Computed values

Compound & Symmetry & System & Functional & Remark & Result \\
\hline
α-aluminium oxide & No. 167 & Rh_Al, charge +2, spin 1, about C1 symmetry, nucleus: O with 3 Al at 1.91 to 2.08 Å and 1 Rh at 1.94 Å, 1.94 Å from the atom with the most spin & PBEsol on HSE06 geometries & - & isotropic ¹⁷O hyperfine coupling a -1.22 MHz; axial ¹⁷O hyperfine coupling b (A∥ = a + 2b) -4.31 MHz; quadrupole coupling eQVzz/h of ¹⁷O -3.84 MHz; net spin on the atom (in its Voronoi cell) 0.084 electrons \\
wurtzite AlN alloyed with Y at 33.3% of the cation sites & - & (0001) film, ε_xx = ε_yy = -1%, single SQS cell (Al32Y16N48), lowest unconstrained switching pathway found, 48 f.u. switched & r2SCAN+rVV10 & not checked against measurements & switching barrier 23.6 meV per formula unit \\
HF-induced splitting of Al(OH)2(H2O)-PH2 (AlP model cluster) at its Al–P bond under aqueous conditions & - & extra explicit waters: 3, etchant: 1 M, path: new group binds to the metal first & ωB97M-V/SMD//B3LYP-D4 & this method missed its lab check; the change with temperature is unreliable; the metal has fewer neighbors than in many solids, so may react far more easily than its film; the metal may hold too few waters; ωB97M-V's barriers on metals are below measured ones & Gibbs energy barrier at 80 °C (largest rise from the reactants or any minimum reached first) 46.9 kJ/mol; log10 of the Eyring rate per bond in s⁻¹ (80 °C, 1 mol/L of etchant) 5.9 \\
amorphous In-Ga-Zn-O (In:Ga:Zn = 2:1:2) & - & O atom (neighbours Ga at 1.81 Å (which has 4 O), Zn at 2.01 Å (3 O), In at 2.43 Å (6 O), In at 2.51 Å (6 O); 3.15 Å from the defect) at an O vacancy (charge 0; the missing O was bonded to 3 In and 1 Zn; nearest metals In at 1.7 Å, Zn at 1.8 Å, In at 2.1 Å, In at 2.6 Å and Zn at 3.5 Å) & HSE06 on r2SCAN geometries & such values missed their lab check; a learned potential made the glass & quadrupole coupling C_Q of ¹⁷O -3.06 MHz; field-gradient asymmetry η 0.71 \\
the reaction Al(CH3)2(Cp)* → Al(CH3)2* + (Cp)* on Al/Co-terminated CoAl(110) & - & - & harmonic transition-state theory on optB88-vdW//rev-vdW-DF2 & the same calculation in rev-vdW-DF2 missed its lab check on barriers; an adsorbate's ring lies on the surface, and has nearly left its metal; a lower path, on which other bonds change too, may exist; further bonds break past the saddle & log10 of the forward rate constant in s⁻¹ (200 °C) 10.7; log10 of the forward rate constant in s⁻¹ (300 °C) 11.1; log10 of the forward rate constant in s⁻¹ (400 °C) 11.3 \\
a-GeSe & - & reaction Ge-Ge + H2 → Ge-H + H-Ge of one molecule with one Ge-Ge bond, one bond selected for low TS energy, r = 2.65 Å, CN(attacked Ge) = 2 Se + 2 Ge, CN(leaving Ge) = 2 Se + 2 Ge, angles to the bond at the leaving atom 92°, 114° and 116° & r2SCAN+rVV10 & a learned potential made the glass & zero-point correction to the energy of the molecule beside the bond before it reacts (relative to the free gas and the empty glass) 0.10 eV; zero-point correction to the transition-state energy (relative to the free gas and the empty glass) 0.07 eV; zero-point correction to the reaction energy (from the free gas and the empty glass) 0.13 eV \\
Pb2ZrTiO6 & R3m & Er on Pb's site, on the 3a site with 9 O neighbours at a mean 2.77 Å & DFT-r2SCAN & - & Bader charge of the Er atom (defect charge +1) 2.22 e \\
bare In0.5Ga0.5As(110) & - & surface In atom (bonded to 2 As, and to 2 O of the adsorbate; 0.7 Å below the adsorbate-free surface's top heavy atom) beside intact adsorbed RuO4, coverage 0.69 per nm² & r2SCAN on r2SCAN+rVV10 geometries & the alloy is an ordered stand-in; a bond of the surface opens & Bader charge of In (ground state) 1.10 e; Bader charge of In (with the core hole, counting its charge) 1.29 e \\